Simulation summary

DFT-r2SCAN predicts that rhombohedral CuGaTe2 (R-3m) has a mass per unit volume of 7.142 g/cm^3, an average distance from each atom to its closest neighbor of 2.800 Å, an a-axis length of 4.007 Å, a c-axis lattice parameter of 19.49 Å and a ⟨d⟩ from the Cu site to its 6 NNs of 2.772 Å. Experimentally, CuGaTe2 (chalcopyrite, I-42d) has a density of 5.87 g/cm³.

DFT-r2SCAN gives trigonal WTiC (P-3m1) a mass per unit volume of 10.72 g/cm^3, an average distance from each atom to its closest neighbor of 2.116 Å, an a-axis length of 3.021 Å, a c-axis lattice parameter of 9.553 Å and a ⟨d⟩ from the Ti site to its 3 NNs of 2.113 Å.

DFT-r2SCAN gives tetragonal CaPt2P4 (I4/mmm) a mass per unit volume of 6.996 g/cm^3, an average distance from each atom to its closest neighbor of 2.364 Å, an a-axis length of 6.915 Å, a c-axis lattice parameter of 5.502 Å and a ⟨d⟩ from the Pt site to its 4 NNs of 2.366 Å.

r²SCAN+D3(BJ) gives triclinic ZrMo3S4Se2Te2 (P1) a mass per unit volume of 6.051 g/cm^3, an average distance from each atom to its closest neighbor of 2.494 Å, an a-axis length of 6.576 Å, a lattice parameter b of 6.808 Å, a c-axis lattice parameter of 6.817 Å and a mean nearest-neighbour (NN) distance of molybdenum for a coordination number of 6 of 2.535 Å.

DFT-PBEsol gives beta-HgS (F-43m) a mass per unit volume of 7.617 g/cm^3, an average distance from each atom to its closest neighbor of 2.544 Å, an a-axis length of 5.876 Å and a ⟨d⟩ from the Hg site to its 4 NNs of 2.544 Å. Experiment gives HgS (F-43m) a density of 7.73 g/cm³ (cubic, black, 293 K) and a = 5.85 Å (cF8).

DFT-r2SCAN predicts that cubic IrGe2 (Fm-3m) has a mass per unit volume of 10.81 g/cm^3, an average distance from each atom to its closest neighbor of 2.563 Å, an a-axis length of 5.919 Å and a ⟨d⟩ from the Ge site to its 4 NNs of 2.563 Å.

DFT-PBEsol predicts that rhombohedral ZrMnCo3Cu (R3m) has a mass per unit volume of 8.615 g/cm^3, an average distance from each atom to its closest neighbor of 2.459 Å, an a-axis length of 4.756 Å, a c-axis lattice parameter of 11.41 Å, a mean nearest-neighbour (NN) distance of cobalt for a coordination number of 6 of 2.367 Å and a mean nearest-neighbour (NN) distance of manganese for a coordination number of 6 of 2.346 Å.

DFT-r2SCAN predicts that hexagonal Ca3Sr3As4P2 (P-62m) has a mass per unit volume of 3.709 g/cm^3, an average distance from each atom to its closest neighbor of 2.775 Å, an a-axis length of 8.032 Å, a c-axis lattice parameter of 5.968 Å and a ⟨d⟩ from the Ca site to its 6 NNs of 3.070 Å.

DFT-r2SCAN predicts that CdAu2Al (P4/mmm) has a mass per unit volume of 12.53 g/cm^3, an average distance from each atom to its closest neighbor of 2.860 Å, an a-axis length of 4.918 Å, a c-axis lattice parameter of 2.921 Å and a ⟨d⟩ from the Cd site to its 8 NNs of 2.860 Å.

r²SCAN+D3(BJ) gives rhombohedral Nb3WO8 (R3m) a mass per unit volume of 6.786 g/cm^3, an average distance from each atom to its closest neighbor of 2.030 Å, an a-axis length of 5.851 Å, a c-axis lattice parameter of 14.62 Å, a mean nearest-neighbour (NN) distance of niobium for a coordination number of 6 of 2.072 Å and a mean nearest-neighbour (NN) distance of tungsten for a coordination number of 6 of 2.017 Å.

DFT-PBEsol gives monoclinic InAl3N3As (Pm) a mass per unit volume of 4.593 g/cm^3, an average distance from each atom to its closest neighbor of 1.983 Å, an a-axis length of 5.660 Å, a lattice parameter b of 3.374 Å, a c-axis lattice parameter of 5.920 Å and an angle between the a and c axes of the conventional cell of 90.13 deg.

DFT-r2SCAN gives monoclinic Sc2SnSiO7 (Cm) a mass per unit volume of 4.091 g/cm^3, an average distance from each atom to its closest neighbor of 1.816 Å, an a-axis length of 6.482 Å, a lattice parameter b of 8.741 Å, a c-axis lattice parameter of 5.106 Å and an angle between the a and c axes of the conventional cell of 101.9 deg.

DFT-PBEsol gives Sc2SeS2 (Fdd2) a mass per unit volume of 3.623 g/cm^3, an average distance from each atom to its closest neighbor of 2.557 Å, an a-axis length of 10.29 Å, a lattice parameter b of 22.21 Å, a c-axis lattice parameter of 7.477 Å and a mean nearest-neighbour (NN) distance of sulfur for a coordination number of 4 of 2.567 Å.

DFT-HSE06 gives monoclinic Li4S3OH4 (Pm) a mass per unit volume of 1.480 g/cm^3, an average distance from each atom to its closest neighbor of 1.505 Å, an a-axis length of 5.283 Å, a lattice parameter b of 5.783 Å, a c-axis lattice parameter of 5.297 Å and an angle between the a and c axes of the conventional cell of 93.52 deg.

DFT-HSE06 gives AlGa3SnAs2Se (Cm) a mass per unit volume of 4.851 g/cm^3, an average distance from each atom to its closest neighbor of 2.500 Å, an a-axis length of 8.238 Å, a lattice parameter b of 8.233 Å, a c-axis lattice parameter of 7.165 Å and an angle between the a and c axes of the conventional cell of 124.7 deg.

DFT-r2SCAN gives hexagonal Zr3CoNi2Zn3 (P-62m) a mass per unit volume of 7.740 g/cm^3, an average distance from each atom to its closest neighbor of 2.566 Å, an a-axis length of 6.866 Å, a c-axis lattice parameter of 3.396 Å and a ⟨d⟩ from the Zn site to its 12 NNs of 2.821 Å.

DFT-r2SCAN gives monoclinic SrAgI2Br (C2) a mass per unit volume of 4.806 g/cm^3, an average distance from each atom to its closest neighbor of 2.847 Å, an a-axis length of 14.75 Å, a lattice parameter b of 11.03 Å, a c-axis lattice parameter of 4.495 Å and an angle between the a and c axes of the conventional cell of 90.23 deg.

DFT-PBEsol gives trigonal Y3InAg2 (P-3m1) a mass per unit volume of 6.936 g/cm^3, an average distance from each atom to its closest neighbor of 3.075 Å, an a-axis length of 5.107 Å, a c-axis lattice parameter of 6.331 Å, a mean nearest-neighbour (NN) distance of silver for a coordination number of 8 of 3.131 Å and a mean nearest-neighbour (NN) distance of indium for a coordination number of 8 of 3.179 Å.

r²SCAN+rVV10 gives trigonal Ni4BiP3Te4 (P3m1) a mass per unit volume of 7.315 g/cm^3, an average distance from each atom to its closest neighbor of 2.390 Å, an a-axis length of 7.353 Å, a c-axis lattice parameter of 5.076 Å, a mean nearest-neighbour (NN) distance of phosphorus for a coordination number of 3 of 2.276 Å and a mean nearest-neighbour (NN) distance of bismuth for a coordination number of 3 of 2.672 Å.

DFT-r2SCAN gives LiMg2AlO4 (I-42m) a mass per unit volume of 2.756 g/cm^3, an average distance from each atom to its closest neighbor of 1.854 Å, an a-axis length of 4.523 Å, a c-axis lattice parameter of 8.630 Å and a ⟨d⟩ from the Mg site to its 4 NNs of 1.963 Å.

DFT-r2SCAN predicts that monoclinic Ta2Ru2NiCo3 (C2/m) has a mass per unit volume of 12.98 g/cm^3, an average distance from each atom to its closest neighbor of 2.619 Å, an a-axis length of 9.045 Å, a lattice parameter b of 5.284 Å, a c-axis lattice parameter of 5.255 Å and an angle between the a and c axes of the conventional cell of 125.5 deg.

DFT-PBEsol predicts that monoclinic Sn4S3Se (C2/m) has a mass per unit volume of 5.557 g/cm^3, an average distance from each atom to its closest neighbor of 2.882 Å, an a-axis length of 13.58 Å, a lattice parameter b of 4.097 Å, a c-axis lattice parameter of 7.090 Å and an angle between the a and c axes of the conventional cell of 99.95 deg.

DFT-HSE06 predicts that Be2Cd2ZnHgS6 (Cm) has a mass per unit volume of 4.694 g/cm^3, an average distance from each atom to its closest neighbor of 2.282 Å, an a-axis length of 20.42 Å, a lattice parameter b of 3.844 Å, a c-axis lattice parameter of 6.685 Å and an angle between the a and c axes of the conventional cell of 109.0 deg.

rVV10 gives MnFeSe2 (P-4m2) (remark: doubtful: the run may have ended in a false, metastable or unconverged electronic or spin state) a mass per unit volume of 5.913 g/cm^3, an average distance from each atom to its closest neighbor of 2.413 Å, an a-axis length of 3.583 Å, a c-axis lattice parameter of 5.879 Å and a ⟨d⟩ from the Se site to its 4 NNs of 2.413 Å.